* ZnGeO3 (P-1, No. 2): r2SCAN+D3(BJ) V/N 13.3 Å³ per atom